First-principles data

Compound	Space group	System	Functional	Remark	Result
amorphous InGaZnO_x (In/Ga/Zn molar ratio 5/1/3)	-	In atom (bonded to 6 O at 2.14 to 2.45 Å), defect-free, quenched sample 4	DFT-r2SCAN	such values missed their lab check, which had only other elements; a learned potential made the glass	quadrupole coupling C_Q of ¹¹⁵In -85 MHz; field-gradient asymmetry η 0.33
the reaction MoO2Cl2* + SiH3* → MoO2Cl* + SiH3Cl* on Mo(111)	-	-	harmonic transition-state theory on optB88-vdW//rev-vdW-DF2	the same calculation in rev-vdW-DF2 missed its lab check on barriers; only an estimate, as no saddle converged	log10 of the forward rate constant in s⁻¹ (200 °C, per site at unit coverages) -12.4; log10 of the forward rate constant in s⁻¹ (300 °C, per site at unit coverages) -7.6; log10 of the forward rate constant in s⁻¹ (400 °C, per site at unit coverages) -4.3; log10 of the backward rate constant in s⁻¹ (300 °C, per site at unit coverages) 2.0
monoclinic ZrO2	P2_1/c, no. 14	Mg atom occupying a Zr lattice site, charge -1, spin 1/2, about C1 symmetry, nucleus: O with 3 Zr at 2.03 to 2.18 Å, 2.87 Å from the atom with the most spin	DD-PBE0 on HSE06 geometries	this charge is never the stable one	isotropic ¹⁷O hyperfine coupling a -4.99 MHz; axial ¹⁷O hyperfine coupling b (A∥ = a + 2b) -5.90 MHz; quadrupole coupling eQVzz/h of ¹⁷O -0.99 MHz; net spin on the atom (in its Voronoi cell) 0.033 electrons
InGaZnO4	P2/m, no. 10	complex formed by a F interstitial and a F interstitial, Ga and Zn ordered in rows, charge -1, spin 1/2, about Cs symmetry, nucleus: O with 2 Ga at 1.91 Å and 1 Zn at 2.24 Å, part of the defect and with the most spin	DFT-HSE06	this charge is never the stable one	isotropic ¹⁷O hyperfine coupling a -43.5 MHz; axial ¹⁷O hyperfine coupling b (A∥ = a + 2b) -122 MHz; quadrupole coupling eQVzz/h of ¹⁷O -13.9 MHz; field-gradient asymmetry η 0.38; net spin on the atom (in its Voronoi cell) 0.801 electrons; net s spin on the atom (in its PAW sphere) 0.011 electrons
the reaction iPr-amd* → CH3CH(CH3)NC(CH3)NC(CH3)CH3* + H* on Cu(111)	-	iPr-amd: N,N'-diisopropylacetamidinate	r2SCAN+rVV10//rev-vdW-DF2	not checked against measurements	reaction energy (each species adsorbed separately) 0.49 eV
a-HfO2 (6.7 OH/nm²)	-	reaction O-H* + HfCp(NMe2)3 → O-Hf(C5H5)(NMe2)2* + HNMe2 (HfCp(NMe2)3 = (cyclopentadienyl)tris(dimethylamido)hafnium) at a full inhibitor layer of acetylacetone (enol) (bound by Hacac + OH* → C5H7O2* + H2O; 3.3 per nm²), less one molecule per cell,, 1.19 nm² cell	optB88-vdW//r2SCAN+rVV10	not checked against measurements; a surface atom is drawn up, over an unknown barrier; one patch of a glass that a learned potential made	reaction energy (from the separated reactants to the adsorbed products) -0.26 eV; reaction energy (from the separated reactants to the separated products) -0.57 eV
α-cristobalite SiO2(101) surface with 4.9 single silanol groups per nm²	-	Al atom (in AlClHO; bonded to O and Cl, and to 2 O of the surface) of the adsorbed product of the step O-AlCl2* + H2O → O-AlCl(OH)* + HCl (earlier: AlCl3 monomer binds at O-H and loses Cl as HCl), coverage 0.61 per nm²	r2SCAN ΔSCF on r2SCAN+rVV10 geometries	not checked against measurements; the product may have lower forms	core-level Al 2p3/2 binding-energy shift (relative to Al bonded to 3 Cl in gaseous AlCl3) -1.91 eV; initial-state part of the Al 2p3/2 shift (relative to Al bonded to 3 Cl in gaseous AlCl3) -1.54 eV; final-state (screening) part of the Al 2p3/2 shift (relative to Al bonded to 3 Cl in gaseous AlCl3) -0.37 eV
hydrogen-passivated Si0.5Ge0.5(100)-2×1 surface (one H on each dimer atom)	-	surface Si atom (bonded to Si and 2 Ge, and to O of the adsorbate; 0.1 Å below the adsorbate-free surface's top heavy atom) beside reacted acetic acid (turned into C2H5O2 (with H from the slab, on Si)), coverage 0.82 per nm²	r2SCAN+rVV10	one random arrangement of the alloy; other products may be lower	bond length Si-Si 2.37 Å; shortest bond length Si-Ge 2.39 Å; longest bond length Si-Ge 2.44 Å; bond length Si-O (to the adsorbate) 1.66 Å
amorphous In-Ga-Zn oxide (In:Ga:Zn = 1:2:1)	-	O atom (neighbours Zn at 2.03 Å (which has 4 O), In at 2.14 Å (5 O), In at 2.15 Å (6 O), In at 2.26 Å (4 O); 3.28 Å from the defect) at an O vacancy holding one H (charge 0; as H on metal; the missing O was bonded to 2 In, 1 Ga and 1 Zn; nearest metals In at 1.7 Å, Zn at 1.9 Å, Ga at 2.5 Å, In at 2.7 Å and Zn at 3.9 Å)	DFT-r2SCAN	a learned potential made the glass; this form is never the stable one in HSE06	net s spin on the atom (in its PAW sphere) 0.006 electrons; net p spin on the atom (in its PAW sphere) 0.051 electrons
gas-phase reaction TaMeCl4 → TaCl4 + Me	-	-	PBE0-D3(BJ)	-	bond dissociation enthalpy at 298 K 224.0 kJ/mol; reaction entropy at 298 K and 1 bar 158 J/(mol K)
bare C54-TiSi2(001)	-	reaction MoCl5 → MoCl4* + Cl* at a full inhibitor layer of butanal (bound by butanal → C4H7O* + H*; 3.8 per nm²), less one molecule per cell,, 1.57 nm² cell, gas at 10 Pa	transition-state theory on optB88-vdW//r2SCAN+rVV10	not checked against measurements; an unconfirmed saddle; other bonds change too; the inhibitors move aside, over an unknown barrier; the slab has a lower form; with estimated vibrations	log10 of the reverse rate constant in s⁻¹ (400 °C) 6.7; log10 of the reaction probability per collision (400 °C) 0.0
gas-phase reaction BH2(NEt2) → BH3 + EtN=CHMe	-	-	ωB97M-V//PBE0-D3(BJ)	not checked against measurements; the saddle lies below the separated products	activation enthalpy at 298 K (one step) 206.0 kJ/mol; Gibbs energy of activation at 298 K and 1 bar (one step) 206 kJ/mol; Gibbs energy of activation at 500 K and 1 bar (one step) 205 kJ/mol; Gibbs energy of activation at 700 K and 1 bar (one step) 204 kJ/mol